cubic nickel disilicide in Fm-3m, native Si interstitial by r²SCAN (remark: this method missed its lab check on diffusion in compounds; its lowest form is Si on Ni's site plus Ni interstitial; which defect holds an off-stoichiometry is unsure) → diffusion activation energy Q, E_f + Em, stoichiometric composition at 300 °C 4.65 eV
orthorhombic Rh₂Si in Pnma, native Si interstitial by PBEsol (remark: the same calculation in r2SCAN missed its lab check on diffusion in compounds) → Ea of diffusion along [001], formation energy included, stoichiometric material at 300 °C 5.02 eV
IrSi in Pnma, interstitial Ir by PBEsol (remark: the same calculation in r2SCAN missed its lab check on diffusion in compounds; the perfect crystal would probably distort at 0 K; a lower path may exist; the crystal distorts easily, so it may depend on the cell; may not be converged with the cell's size) → diffusion activation energy Q along the a axis, defect formation plus migration, stoichiometric composition at 300 °C 4.04 eV, Ea of diffusion along [001], formation energy included, stoichiometric material at 300 °C 4.04 eV